Compound  Case  Method  Remark  Harmonic band position averaged over modes with intensities as weights [cm-1]
α-cristobalite SiO2(101) with 4.9 single silanols per nm²  band of the Si-O stretch of OH bonded to Si (2 modes per cell) at the reacting site before the step O-Ru(C5H5)* + H2O → O-Ru(OH)* + CpH (earlier: RuCp2 binds at O-H and loses Cp as CpH), 1.6 nm² cell  PBEsol  such values missed their lab check in r2SCAN+rVV10  905